4H-SiC, pair made of vanadium replacing Si and Ga replacing Si, first defect on the hexagonal (h) and second on the cubic (k) Si site, net magnetic moment 0 μB when the charge is 0 and 1 μB when it is -1 | HSE06 (remark: such values missed their lab check) | energy released on relaxing charge state 0 from the equilibrium geometry of charge state -1 to its own 0.35 eV | Huang–Rhys factor S for relaxation in charge state 0 from the geometry of charge state -1 4.2 | effective mode energy in charge state 0, one-dimensional 0/-1 configuration coordinate 76 meV | energy released on relaxing charge state -1 from the equilibrium geometry of charge state 0 to its own 0.36 eV | Huang–Rhys factor S for relaxation in charge state -1 from the geometry of charge state 0 4.3 | effective mode energy in charge state -1, one-dimensional 0/-1 configuration coordinate 76 meV
hafnium zirconium oxide (HfZrO4) (Pc, #7), C_O center, on the O sublattice with 1 Hf and 2 Zr neighbours, average bond length 2.11 Å, total magnetization 1 μB for q = +1 and 0 μB for q = 0, in a metastable structure at q = +1 | HISS (remark: one charge is never the lowest (negative U); such values missed their lab check) | energy released on relaxing charge state +1 from the equilibrium geometry of charge state 0 to its own 1.19 eV | Huang–Rhys factor S for relaxation in charge state +1 from the geometry of charge state 0 30 | effective mode energy in charge state +1, one-dimensional +1/0 configuration coordinate 35 meV | energy released on relaxing charge state 0 from the equilibrium geometry of charge state +1 to its own 1.12 eV | Huang–Rhys factor S for relaxation in charge state 0 from the geometry of charge state +1 29 | effective mode energy in charge state 0, one-dimensional +1/0 configuration coordinate 33 meV
alpha-quartz SiO2 (P3221), P on Si's site next to a vacancy of Si, net spin 1 μB at charge -2 and 0 μB at charge -3, in a metastable form at charge -2 | DD-r2SCAN (remark: one charge is never the lowest (negative U); an unsure charge correction; such values missed their lab check) | energy released on relaxing charge state -2 from the equilibrium geometry of charge state -3 to its own 1.45 eV | Huang–Rhys factor S for relaxation in charge state -2 from the geometry of charge state -3 48 | effective mode energy in charge state -2, one-dimensional -2/-3 configuration coordinate 25 meV | energy released on relaxing charge state -3 from the equilibrium geometry of charge state -2 to its own 1.47 eV | Huang–Rhys factor S for relaxation in charge state -3 from the geometry of charge state -2 46 | effective mode energy in charge state -3, one-dimensional -2/-3 configuration coordinate 26 meV
α-Al2O3 (R-3c, #167), Ag_i center, μ_tot(q = +2) = 1 μB, μ_tot(q = +1) = 0 μB | r2SCAN (remark: the same atoms are lower as another defect; such values missed their lab check) | energy released on relaxing charge state +2 from the equilibrium geometry of charge state +1 to its own 1.10 eV | Huang–Rhys factor S for relaxation in charge state +2 from the geometry of charge state +1 15 | effective mode energy in charge state +2, one-dimensional +2/+1 configuration coordinate 62 meV | energy released on relaxing charge state +1 from the equilibrium geometry of charge state +2 to its own 1.26 eV | Huang–Rhys factor S for relaxation in charge state +1 from the geometry of charge state +2 17 | effective mode energy in charge state +1, one-dimensional +2/+1 configuration coordinate 64 meV
bixbyite Y2O3, Hf_Y center, Y site surrounded by 6 O atoms averaging 2.28 Å away, m_tot(q = 0) = 1 μB, m_tot(q = -1) = 0 μB, q = -1 not in its ground-state configuration | HISS (remark: a lower electronic state was found; such values missed their lab check) | energy released on relaxing charge state 0 from the equilibrium geometry of charge state -1 to its own 0.97 eV | Huang–Rhys factor S for relaxation in charge state 0 from the geometry of charge state -1 23 | effective mode energy in charge state 0, one-dimensional 0/-1 configuration coordinate 35 meV | energy released on relaxing charge state -1 from the equilibrium geometry of charge state 0 to its own 0.74 eV | Huang–Rhys factor S for relaxation in charge state -1 from the geometry of charge state 0 18 | effective mode energy in charge state -1, one-dimensional 0/-1 configuration coordinate 32 meV
Si-I, Te_Si-B_Si pair, μ_tot(q = +1) = 0 μB, μ_tot(q = 0) = 1 μB | DD-r2SCAN (remark: depends on the cell's size; such values missed their lab check) | energy released on relaxing charge state +1 from the equilibrium geometry of charge state 0 to its own 0.03 eV | Huang–Rhys factor S for relaxation in charge state +1 from the geometry of charge state 0 0.69 | effective mode energy in charge state +1, one-dimensional +1/0 configuration coordinate 38 meV | energy released on relaxing charge state 0 from the equilibrium geometry of charge state +1 to its own 0.02 eV | Huang–Rhys factor S for relaxation in charge state 0 from the geometry of charge state +1 0.67 | effective mode energy in charge state 0, one-dimensional +1/0 configuration coordinate 36 meV
hexagonal GaN, Sn_Ga-Mn_Ga pair, μ_tot(q = +1) = 4 μB, μ_tot(q = 0) = 5 μB | r2SCAN (remark: such values missed their lab check) | energy released on relaxing charge state +1 from the equilibrium geometry of charge state 0 to its own 0.57 eV | Huang–Rhys factor S for relaxation in charge state +1 from the geometry of charge state 0 11 | effective mode energy in charge state +1, one-dimensional +1/0 configuration coordinate 45 meV | energy released on relaxing charge state 0 from the equilibrium geometry of charge state +1 to its own 0.63 eV | Huang–Rhys factor S for relaxation in charge state 0 from the geometry of charge state +1 12 | effective mode energy in charge state 0, one-dimensional +1/0 configuration coordinate 45 meV
rutile TiO2 (P42/mnm, #136), Ru_Ti center, total spin moment of 3 μB in the +1 charge state and 2 μB in the 0 charge state, with a metastable structure in the +1 charge state | HISS (remark: depends on the cell's size; such values missed their lab check) | energy released on relaxing charge state +1 from the equilibrium geometry of charge state 0 to its own 0.90 eV | Huang–Rhys factor S for relaxation in charge state +1 from the geometry of charge state 0 13 | effective mode energy in charge state +1, one-dimensional +1/0 configuration coordinate 62 meV | energy released on relaxing charge state 0 from the equilibrium geometry of charge state +1 to its own 0.92 eV | Huang–Rhys factor S for relaxation in charge state 0 from the geometry of charge state +1 14 | effective mode energy in charge state 0, one-dimensional +1/0 configuration coordinate 61 meV
beta-Si3N4 (P63/m, #176), H_i-V_N pair, N site surrounded by 3 Si atoms averaging 1.74 Å away, m_tot(q = -1) = 1 μB, m_tot(q = -2) = 0 μB, q = -2 not in its ground-state configuration | HISS (remark: one charge is never the lowest (negative U); such values missed their lab check) | energy released on relaxing charge state -1 from the equilibrium geometry of charge state -2 to its own 1.16 eV | Huang–Rhys factor S for relaxation in charge state -1 from the geometry of charge state -2 20 | effective mode energy in charge state -1, one-dimensional -1/-2 configuration coordinate 53 meV | energy released on relaxing charge state -2 from the equilibrium geometry of charge state -1 to its own 1.22 eV | Huang–Rhys factor S for relaxation in charge state -2 from the geometry of charge state -1 20 | effective mode energy in charge state -2, one-dimensional -1/-2 configuration coordinate 57 meV
HfSiO4 (I41/amd), Sn on Hf's site, net spin 1 μB at charge +1 and 0 μB at charge 0 | HSE06 (remark: from an extrapolated curve; such values missed their lab check) | energy released on relaxing charge state +1 from the equilibrium geometry of charge state 0 to its own 1.10 eV | Huang–Rhys factor S for relaxation in charge state +1 from the geometry of charge state 0 32